Simulation summary

cubic ordered Hf₀.₅Zr₀.₅Al₂ (F4̄3m, no. 216), neutral point defect V_{Hf}, supercell size: 24 atoms | LDA (VWN) | density of electronic states g(E) within roughly 0.4 eV on either side of the Fermi level: 0.431 states/eV per atom